DFT results

Rb2K2CdP2 (R-3m)
functional: r2SCAN+rVV10, harmonic
r²SCAN maximum phonon frequency ω_max: 377 cm-1
r2SCAN imaginary soft-mode frequency (most negative value, 0 if none): 0 cm-1
r2SCAN-calculated lowest optical vibrational frequency at Γ (minus sign for imaginary modes): 44 cm-1
K phonon band center from r2SCAN: 99 cm-1
one-dimensional root-mean-square displacement of potassium at 0 K from r2SCAN: 0.0704 Å
⟨F⟩_K (r²SCAN): 24 N/m